Calculations on MgAu2F8 (C2/m) (-1.5% biaxial strain in the (001) plane) with HSE06+D3(BJ) yield a lowest optical phonon at the zone centre (negative if imaginary) of 29.74 cm⁻¹.

With hybrid DFT (HSE06), we obtain for PdTi5 (#65) a lowest optical phonon at the zone centre (negative if imaginary) of 45.47 cm⁻¹.